{"compound": "a shorted capacitor of polar (Pca21) Hf0.5Zr0.5O2 (001) between W(110) electrodes", "system": "8 cation planes thick, ordered alloy, bcc W strained to fit the film, abrupt single-domain model, polarization counted from cubic fluorite, with Mo in place of all the outermost cations and 1 O added for each outermost cation at its top interface", "method": "PBEsol on r2SCAN+rVV10 geometries", "remark": "not checked against measurements; an energy is sensitive to spin", "energy difference between the two polarisation directions (upward minus downward) [J/m^2]": -1.08}
{"compound": "FE PbZr0.5Ti0.5O3 (tetragonal, P4mm, (001) orientation) contacted on both sides by TiN(001) electrodes shorted together", "system": "16 cation planes thick, ending in (Zr,Ti)O2 below and PbO above, ordered alloy, rock-salt TiN strained to fit the film, abrupt single-domain model", "method": "r2SCAN+rVV10", "remark": "not checked against measurements; the electrode is strained by up to 5.5%", "energy difference between the two polarisation directions (upward minus downward) [J/m^2]": 0.64}
{"compound": "a shorted capacitor of wurtzite Al0.67Sc0.33N (0001) between Pt(111) electrodes", "system": "8 cation planes thick, ordered alloy with zigzag chains of the rarer cation, fcc Pt strained to fit the film, single domain, with 1/3 F added for each outermost cation at its top interface", "method": "PBEsol with a finer k-mesh on r2SCAN+rVV10 geometries", "remark": "not checked against measurements; an interface reacted", "energy difference between the two polarisation directions (upward minus downward) [J/m^2]": -0.25}
{"compound": "short-circuited W(110)/ZrO2(001)/W(110) capacitor with a polar Pca2_1 film", "system": "8 cation planes thick, bcc W strained to fit the film, abrupt single-domain model, polarization counted from cubic fluorite, with 1/2 O removed and 1/2 F added for each outermost cation at its top interface", "method": "PBEsol with a finer k-mesh on r2SCAN+rVV10 geometries", "remark": "not checked against measurements", "energy difference between the two polarisation directions (upward minus downward) [J/m^2]": -0.08}
{"compound": "a shorted capacitor of polar (Pca21) Hf0.5Zr0.5O2 (111) between Pt(111) electrodes", "system": "6 cation planes thick, ordered alloy, fcc Pt strained to fit the film, abrupt single-domain model, polarization counted from cubic fluorite, with La in place of all the outermost cations and 1/2 O removed for each outermost cation at its top interface", "method": "PBEsol with a finer k-mesh on r2SCAN+rVV10 geometries", "remark": "not checked against measurements; an electrode reconstructed", "energy difference between the two polarisation directions (upward minus downward) [J/m^2]": 0.02}
{"compound": "shorted Hf0.5Zr0.5O2 FeCAP (Pca21 phase, (001) orientation) with RuAl(110) on both sides", "system": "8 cation planes thick, ordered alloy, CsCl-type RuAl strained to fit the film, abrupt single-domain model, polarization counted from cubic fluorite, with 1 O removed for each outermost cation at its top interface", "method": "RPBE on r2SCAN+rVV10 geometries", "remark": "not checked against measurements", "energy difference between the two polarisation directions (upward minus downward) [J/m^2]": 0.44}
{"compound": "ferroelectric Pca2_1 ZrO2(001) film sandwiched between Ti-terminated TiN(111) electrodes under short-circuit conditions", "system": "8 cation planes thick, rock-salt TiN strained to fit the film, abrupt single-domain model, polarization counted from cubic fluorite, with 1/2 O added and 1/2 H added for each outermost cation at its top interface", "method": "r2SCAN+rVV10", "remark": "not checked against measurements", "energy difference between the two polarisation directions (upward minus downward) [J/m^2]": -0.28, "V_top for equally stable P↑ and P↓ states (first order) [V]": 0.29}
{"compound": "short-circuited Ru(0001)/Hf0.5Zr0.5O2(111)/Ru(0001) capacitor with a polar Pca2_1 film", "system": "6 cation planes thick, ordered alloy, hcp Ru strained to fit the film, abrupt single-domain model, polarization counted from cubic fluorite, with Mo in place of the metal of the electrode's first plane at its top interface", "method": "PBEsol with a finer k-mesh on r2SCAN+rVV10 geometries", "remark": "not checked against measurements", "energy difference between the two polarisation directions (upward minus downward) [J/m^2]": 0.06}